DFT-r2SCAN predicts that InAl2Ga2Sb3As2 (Cm) has a formation energy per atom of -0.32 eV atom⁻¹. DFT-PBEsol gives CuGaSe$_{3}$Zn (Cc) a formation energy per atom of -0.52 eV atom⁻¹. DFT-PBEsol gives BIn$_{4}$Sb$_{5}$ (R-3m) a formation energy per atom of 0.26 eV atom⁻¹. SevenNet-l3i5 (machine-learned potential) gives Cl$_{5}$Rb$_{2}$Ti (P4/mmm) a formation energy per atom of -1.84 eV atom⁻¹. DFT-PBEsol predicts that tilasite (AsCaFMgO$_{4}$) has a formation energy per atom of -2.52 eV atom⁻¹. SevenNet-0 (machine-learned potential) gives F$_{6}$HfZn (P-31c) a formation energy per atom of -3.22 eV atom⁻¹. DFT-PBEsol predicts that Cu$_{2}$Sc$_{3}$Si$_{4}$ (C2/m) has a formation energy per atom of -0.71 eV atom⁻¹. DFT-HSE06 gives ordered PbHf$_{0.5}$Zr$_{0.5}$O$_{3}$ (P4/mmm) (remark: doubtful: it includes the strain energy of another functional's geometry) a formation energy per atom of -2.58 eV atom⁻¹.